DFT results

At the PBEsol level, Ni3Fe (I4/mmm) (on the lattice of Ni3Al) (remark: doubtful: the average over energy may be far from the value at the Fermi level itself, and can even change the other way) shows an electronic DOS in a window of about ±0.2 eV centered on the Fermi energy of 1.021 states/eV per atom. At the r2SCAN+rVV10 level, AlNiRu6 (P4/mmm, tetragonal) shows an electronic DOS in a window of about ±0.2 eV centered on the Fermi energy of 1.186 states/eV per atom.